{"formula": "In2WO6 (indium tungsten oxide)", "sg": "P42/mnm", "case": "+2% isotropic strain within the (001) plane", "xc": "DFT-PBE", "volume [A^3/atom]": 13.1}